Simulation summary

| Crystal | Space group | System | Theory | Remark | Result | experimental value |
|---|---|---|---|---|---|---|
| La3Ge | Pm-3m | - | DFT (PBEsol) | doubtful | electron-phonon coupling constant λ 1.698; electron mean free path at 300 K 1.309 nm | - |
| rock-salt indium monoselenide | - | - | HSE06+D3(BJ) | doubtful: it includes the strain energy of another functional's geometry | E_f -0.50 eV atom⁻¹ | InSe (phase not stated): formation enthalpy = -118 kJ/mol (powder, 298.15 K, uncertainty 13 kJ/mol, auxiliary data not documented, oxygen combustion calorimetry) |
| L12 FePt3 | Pm-3m, #221 | - | WC | not the ground state | density of electronic states g(E) within roughly 0.2 eV on either side of the Fermi level 1.154 states/eV per atom; mean Fermi speed 3.033 10⁵ m/s; spin polarization near EF -39.45 %; maximum local spin moment 3.157 μ_B | ordered moment = 3.3 μB (Cu3Au type, for Fe, atomically ordered, neutron diffraction) |
| tetragonal HfAu2Ga | P4/mmm, #123 | - | SevenNet-l3i5 (machine-learned potential) | doubtful: it relaxed to a cell whose proportions differ from the given one's by over 8% | E_f -0.38 eV atom⁻¹ | - |
| cubic HgMg3Se4 | P-43m, #215 | - | HSE06 hybrid DFT | - | cell volume per atom 27.1 Å³/atom | - |
| rhombohedral Mg2Cd3S3Te2 | R3m, #160 | - | DFT (PBEsol) | - | cell volume per atom 27.6 Å³/atom | - |
| β-divanadium nitride | P-31m, #162 | - | DFT (PBEsol) | - | cell volume per atom 10.2 Å³/atom | - |
| monoclinic GeSe2O6 | P21/c, #14 | biaxially strained by -0.5% in the (100) plane | r2SCAN meta-GGA | - | maximum first-shell O–neighbour separation r_max 1.901 Å; lattice strain Δd/d0 of the (100) planes 0.195 % | - |
| trigonal Hf4ZrS6Se4 | P3m1, #156 | - | rVV10 | - | mh* (harmonic average over directions) 0.321 m_0 | - |
| tetragonal KNa3Te2 | P-4m2, #115 | - | AM05 | - | cell volume per atom 35.9 Å³/atom | - |
| rhombohedral MgCd3S2Se2 | R3m, #160 | pressure: 6 GPa | HISS | - | computed Eg (direct) 2.370 eV | - |
| α-Al4SiC4 | - | under uniaxial strain of +3% in the [1-100] direction, other dimensions fixed | DFT (PBEsol) | - | E(ε) − E(0) 10.79 meV atom⁻¹; uniaxial stress σ (positive in tension) 9.977 GPa | - |
| hexagonal MgSn5 | P-62m, #189 | under uniaxial strain of +2.25% in the [0001] direction, other dimensions fixed | PET-MAD-S 1.6 (machine-learned potential) | without LO-TO splitting | highest optical phonon frequency at Γ 141 cm⁻¹ | - |
| LiO8 | P-1 | - | HSE06+D3(BJ) | - | density of electronic states g(E) within roughly 0.2 eV on either side of the Fermi level 0.122 states/eV per atom | - |
| tetragonal AgCuZnGeTe4 | I-4, #82 | - | DFT (PBEsol) | - | E_f -0.12 eV atom⁻¹ | - |
| trigonal PtPdTe3S | P3m1, #156 | - | DFT-LDA | - | density of electronic states g(E) within roughly 0.2 eV on either side of the Fermi level 0.542 states/eV per atom | - |